Simulation summary

With r2SCAN+SOC, we obtain for SnPd2 (space group Pnma) (r2SCAN-relaxed structure, b < a < c) a ⟨vF⟩ of 6.99 ×10⁵ m/s.

Calculations on the reaction MoOF3* + H2 → MoHF3(OH)* on amorphous TiO2 with 4.1 OH per nm², carrying the product of O-H* + MoOF4 → O-MoOF3* + HF (1.46 nm² cell, gas at 10 Pa) with transition-state theory on ωB97M-V//r2SCAN+rVV10 (remark: not checked against measurements; one patch of a glass that a learned potential made; the reference surface relaxed to a lower form; with estimated vibrations) yield a log10 of the surface reaction rate constant relative to the adsorbed state, k in s⁻¹, T = 250 °C of -7.5.

Calculations on an O atom (bonded to 1 In, 1 Ga and 1 Zn; 3.91 Å from the defect) at interstitial H (charge +1; as a hydroxyl; nearest metals Ga at 2.5 Å, In at 2.7 Å, Zn at 3.0 Å, In at 3.2 Å and Ga at 3.6 Å) in melt-quenched amorphous InGaZnO4 (quench rate 270 K/ps) with LAK on r2SCAN geometries (remark: such values missed their lab check; a learned potential made the glass) yield a ¹⁷O C_Q of 4.26 MHz.

Calculations on an aluminum-vacancy complex (Al_Si–V_Si) in c-Si (total spin moment of 1 μB in the 0 charge state and 2 μB in the -1 charge state) with HISS (remark: the spin is unsure; this method missed its lab check) yield an acceptor ionization energy (-/0) of 0.65 eV and an E_CBM - E(-/0) of 0.77 eV.